Calculated properties

N–O bond cleavage in adsorbed NO, leaving N* and O*, on NiAl(100) with Al termination by harmonic transition-state theory on r2SCAN+rVV10//rev-vdW-DF2 (remark: the same calculation in rev-vdW-DF2 missed its lab check on barriers) → log10 of the forward rate constant in s⁻¹ (200 °C) 12.6, log10 of the forward rate constant in s⁻¹ (300 °C) 12.7, log10 of the forward rate constant in s⁻¹ (400 °C) 12.7, log10 of the backward rate constant in s⁻¹ (300 °C, per site at unit coverages) -12.8
amorphous In-Zn oxide (In:Zn = 5:1), In atom (bonded to 5 O; 3.52 Å from the defect) at interstitial H (charge +1; as a hydroxyl; nearest metals Zn at 2.4 Å, In at 2.6 Å, Zn at 2.7 Å, In at 2.7 Å and In at 2.8 Å) by DFT-r2SCAN (remark: not checked against measurements; a learned potential made the glass; without the cell's charged background, about 0.2 eV higher per unit of positive charge; with the core hole its sign may differ) → initial-state In 1s binding-energy shift (relative to its element's mean in the defect-free film) -0.04 eV, initial-state In 1s binding-energy shift (relative to the same atom without the defect) 0.03 eV
(101) surface of α-cristobalite SiO2 with a single-silanol density of 4.9 nm⁻², surface O atom (bonded to H and Si, and to Hf of the adsorbate; level with the adsorbate-free surface's top heavy atom) beside the adsorbed product of the step O-HfCl3* + Me2NNH2 → O-HfCl2(NHNMe2)* + HCl (earlier: HfCl4 binds at O-H and loses Cl as HCl), adsorbed at a surface density of 0.61 × 10¹⁴ per cm² by r2SCAN on r2SCAN+rVV10 geometries (remark: the product may have lower forms) → Bader charge of O (ground state) -1.48 e, Bader charge of O (with the core hole, counting its charge) -0.89 e
cubic O3Y2 (Ia-3, No. 206), defect pair of calcium on the yttrium site and fluorine on the oxygen site, charge -1, spin 1/2, on the Y site with 6 O at a mean 2.28 Å, about C1 symmetry, nucleus: Y with 5 O at 2.23 to 2.35 Å and 1 F at 2.34 Å, with the most spin by DD-PBE0 on HSE06 geometries (remark: hardly checked against measurements for such a metal; the orbital term is left out, and may be large; the isotropic part lacks core polarization) → isotropic ⁸⁹Y hyperfine coupling a -35.9 MHz, axial ⁸⁹Y hyperfine coupling b (A∥ = a + 2b) -3.47 MHz
V_S+NH defect near the interface of a-HfO2 on single-layer WS2, 1.5 Å inside the WS2 monolayer, measured from interface 1 by HISS (remark: one site in one model; one charge is only metastable; the passivant doesn't stay bonded at the defect; includes a wider rearrangement of the stack; the same calculation in HSE06 missed its lab check) → transition level above valence band of monolayer WS2 (+2/+1) -0.33 eV
H-terminated diamond(111), with one H on each top C atom, ordered monolayer of the alkyne C6H10 (C-H* + R-C≡CH → C-CH=CHR*, R = butyl), coverage 4.56 molecules nm⁻², 1 per surface cell by r2SCAN+rVV10 on rev-vdW-DF2 geometries (remark: this kind of calculation missed its lab check; such changes were mostly too negative) → change in work function on coating (the step in the vacuum level, with no band bending) -0.45 eV
GaAs(110) with one OH adsorbed at each top-layer Ga site and one H at each top-layer As site, W atom (in F5W; bonded to 5 F, and to O of the surface) of the adsorbed product of the step O-H* + WF6 → O-WF5* + HF, adsorbed at a surface density of 0.74 × 10¹⁴ per cm² by r2SCAN+rVV10 (remark: the surface is metastable, as it has a lower form; the product may have lower forms) → shortest bond length W-F 1.84 Å, longest bond length W-F 1.89 Å, bond length W-O (to the surface) 1.79 Å, height above the adsorbate-free surface's top heavy atom 1.6 Å
amorphous In-Zn-O with In:Zn = 1:5, interstitial H (charge +1) by DFT-r2SCAN (remark: not checked against measurements; a learned potential made the glass; without the cell's charged background, about 0.2 eV higher per unit of positive charge; with the core hole its sign may differ; some sites include a lasting rearrangement of the glass) → initial-state O 1s binding-energy shift (averaged over the O other than a hydroxyl's within 4 Å of the defect, relative to the same atoms without it, mean over 27 sites) 0.06 eV, initial-state O 1s binding-energy shift (averaged over the O other than a hydroxyl's within 4 Å of the defect, relative to the same atoms without it, lowest of 27 sites) -0.14 eV, initial-state O 1s binding-energy shift (averaged over the O other than a hydroxyl's within 4 Å of the defect, relative to the same atoms without it, highest of 27 sites) 0.26 eV